compound & symmetry & system & functional & remark & result \\
\hline
MgSiO3 & R3c & -0.8% uniaxial strain along [1-100] & rigid-ion Morse (force field) & - & lowest optical-branch frequency at the BZ center (negative for an imaginary mode) 202.8 cm-1 \\
GeZrO4 & P21/m & on the lattice of HfZrO4 & LDA & - & computed energy band gap 2.58 eV \\
RuCoNi$_{2}$ & F-43m, no. 216 & - & PBE & - & density 9.598 g cm⁻³; average nearest-neighbor distance 2.498 Å; a-axis lattice constant 5.769 Å; ⟨d⟩ from the Ru site to its 8 NNs 2.498 Å \\
YAlTaNbO$_{8}$ & P2, no. 3 & -1% [010] uniaxial strain & SevenNet-0 (machine-learned potential) & - & strain energy E$_{s}$ 0.474 meV per atom; axial stress under uniaxial loading (tensile positive) -1.262 GPa \\
NdIr3B2 & P6/mmm & -1.2% uniaxial strain along [11-20] & PBEsol & doubtful: the cell may not be fully relaxed & lattice constant c 2.924 Å; density 15.54 g cm⁻³; average nearest-neighbor distance 2.303 Å; minimum first-shell distance around B 2.177 Å; maximum distance from B to its first-shell neighbors 2.183 Å; ⟨ε$_{⊥}$⟩ 0.347 % \\
InScN$_{2}$ & P3m1, no. 156 & lattice parameters set to InAlN$_{2}$ values & PBEsol & - & computed lowest direct band-gap energy E$_{dir}$ 1.837 eV \\
CaZrCd4Sb4 & P2/m & - & PBEsol & - & enthalpy of formation -0.22 eV atom⁻¹ \\
Zn$_{2}$BiBr & R3m, no. 160 & - & PBE+D3(BJ) & doubtful & lattice constant c 20.46 Å \\
NbWS$_{4}$ & Cm, no. 8 & - & vdW-DF-C09 & doubtful: it includes the strain energy of another functional's geometry & enthalpy of formation -1.23 eV atom⁻¹ \\
AlB$_{5}$N$_{6}$ & Amm2, no. 38 & at 1.5 GPa & PBE+D3(BJ) & - & V/N 9.4 Å^3/atom \\
FePt$_{2}$ & I4/mmm, no. 139 & - & r2SCAN & - & lowest optical-branch frequency at the BZ center (negative for an imaginary mode) 82.40 cm-1 \\
AlB$_{2}$N$_{3}$ & P6$_{3}$/mmc, no. 194 & at 1.5 GPa & SevenNet-l3i5+D3(BJ) (machine-learned potential) & - & V/N 10.5 Å^3/atom \\
perovskite Ti$_{3}$AlC & - & - & WC & - & mean density of states in a window of roughly ±0.2 eV centred on E$_{F}$ 0.584 states/eV per atom \\
Ba$_{2}$AlTaO$_{6}$ & P4/mmm, no. 123 & - & PBEsol & doubtful & average electron effective mass 0.40 m₀ \\
In$_{2}$TeSe & - & 2D slab, under an in-plane biaxial strain of +1.5% & HSEsol & doubtful: the step to a band edge, which was taken from another method's bands, may not hold here & computed energy band gap 1.68 eV \\
GaAl$_{3}$N$_{2}$P$_{2}$ & Pm, no. 6 & - & GW (G0W0 from PBE) & - & computed energy band gap 1.61 eV \\